Simulation summary

Within r²SCAN, a Nb atom occupying a Zn lattice site in wurtzite ZnO (in the q = +3 charge state) (remark: such values missed their lab check, which had only other elements) is found to have an initial-state contribution to the Zn 2p XPS binding-energy shift from the pristine crystal, averaged over 3 atoms 3.2 Å from the defect centre of 1.65 eV, an initial-state contribution to the Zn 2p XPS binding-energy shift from the pristine crystal, averaged over 7 atoms 3.4 Å from the defect centre of 1.39 eV and a Zn 2p binding energy shift relative to defect-free bulk in the initial-state approximation (single atom 5.4 Å from the defect centre) of 1.82 eV.